Computed values

amorphous Ga2O3, O atom (bonded to 3 Ga; 3.84 Å from the defect) at interstitial H (charge -1; as H on metal; nearest metals Ga at 1.5 Å, Ga at 2.6 Å, Ga at 2.6 Å, Ga at 2.7 Å and Ga at 3.4 Å) by LAK on r²SCAN geometries (remark: such values missed their lab check; a learned potential made the glass; usually not the lowest form at this charge) -> ¹⁷O NMR quadrupolar coupling parameter C_Q 5.49 MHz
InGaZnO₄ in the amorphous state, O atom (bonded to 2 In, 1 Ga and 1 Zn; 3.80 Å from the defect) at an O vacancy with one H 2.7 Å away (charge -1; as H on metal; the missing O was bonded to 1 In and 3 Zn; the metals nearest to the vacant site are In at 1.4 Å, Zn at 2.2 Å, Zn at 2.4 Å, Zn at 3.0 Å and In at 3.2 Å) by HSE06 on r²SCAN geometries (remark: such values missed their lab check; a learned potential made the glass; metals trap two of the electrons, and in HSE06 such forms are almost never as stable as charge +1; includes a lasting rearrangement of the glass) -> ¹⁷O NMR quadrupolar coupling parameter C_Q 2.46 MHz
amorphous gallium zinc oxide with an atomic Ga:Zn ratio of 1:5, O atom (bonded to 1 Ga and 2 Zn; 3.11 Å from the defect) at interstitial H (charge -1; as a hydroxyl; nearest metals Ga at 2.3 Å, Zn at 2.6 Å, Zn at 2.7 Å, Ga at 2.7 Å and Ga at 3.4 Å) by LAK on r²SCAN geometries (remark: such values missed their lab check; a learned potential made the glass; metals trap two of the electrons, and in HSE06 such forms are almost never as stable as charge +1) -> ¹⁷O NMR quadrupolar coupling parameter C_Q 5.15 MHz
amorphous In-Ga-Zn oxide (In:Ga:Zn = 3:2:1), O atom (bonded to 1 In and 2 Ga at 1.90 to 2.07 Å), defect-free, quenched sample 3 by LAK on r²SCAN geometries (remark: such values missed their lab check; a learned potential made the glass) -> ¹⁷O NMR quadrupolar coupling parameter C_Q 3.79 MHz
amorphous gallium zinc oxide with an atomic Ga:Zn ratio of 1:2, O atom (bonded to 2 Ga and 1 Zn; 3.30 Å from the defect) at an O vacancy holding two H (charge 0; as two H on metals; the missing O was bonded to 1 Ga and 3 Zn; nearest metals Ga at 1.8 Å, Zn at 2.1 Å, Zn at 2.2 Å, Zn at 3.1 Å and Zn at 3.2 Å) by LAK on r²SCAN geometries (remark: such values missed their lab check; a learned potential made the glass; includes a lasting rearrangement of the glass) -> ¹⁷O NMR quadrupolar coupling parameter C_Q 5.64 MHz
amorphous mixed oxide of indium, gallium and zinc in the atomic proportions 5:1:6, O atom (bonded to 2 In and 1 Zn; 3.00 Å from the defect) at interstitial H (charge -1; as a hydroxyl; nearest metals Zn at 2.6 Å, In at 2.7 Å, Ga at 2.8 Å, Zn at 2.8 Å and In at 2.8 Å) by DFT (r2SCAN) (remark: such values missed their lab check; a learned potential made the glass; it may ionize in a larger cell; metals trap two of the electrons, and in HSE06 such forms are almost never as stable as charge +1) -> ¹⁷O NMR quadrupolar coupling parameter C_Q 3.06 MHz, η_Q 0.69
amorphous gallium zinc oxide with an atomic Ga:Zn ratio of 2:1, O atom (of a hydroxyl; neighbours Ga at 1.94 Å (which has 4 O), Zn at 2.11 Å (4 O), Zn at 2.14 Å (4 O); H at 0.974 Å; 0.97 Å from the defect) at interstitial H (charge +1; as a hydroxyl; nearest metals Ga at 2.4 Å, Zn at 2.5 Å, Zn at 2.6 Å, Ga at 2.8 Å and Ga at 3.1 Å) by HSE06 on r²SCAN geometries (remark: such values missed their lab check; a learned potential made the glass) -> ¹⁷O NMR quadrupolar coupling parameter C_Q -5.43 MHz, η_Q 0.51
amorphous indium gallium oxide with an atomic In:Ga ratio of 1:2, O atom (bonded to 1 In and 3 Ga; 2.71 Å from the defect) at an O vacancy holding two H (charge 0; as two H on metals; the missing O was bonded to 2 Ga; nearest metals Ga at 1.7 Å, Ga at 1.9 Å, Ga at 2.6 Å, In at 3.4 Å and In at 3.5 Å) by HSE06 on r²SCAN geometries (remark: such values missed their lab check; a learned potential made the glass; includes a lasting rearrangement of the glass) -> ¹⁷O NMR quadrupolar coupling parameter C_Q 2.35 MHz